Computed values

a-InGaZnO$_4$ (cooling rate 3 K/ps), O atom (bonded to 2 In and 1 Zn; 2.39 Å from the defect) at interstitial H (charge -1; as H on metal; nearest metals Zn at 1.5 Å, Ga at 2.5 Å, Ga at 2.7 Å, In at 2.9 Å and Ga at 3.0 Å) by HSE06 on r2SCAN geometries (remark: such values missed their lab check; a learned potential made the glass; usually not the lowest form at this charge; includes a lasting rearrangement of the glass) -> quadrupole coupling C_Q of ¹⁷O 6.37 MHz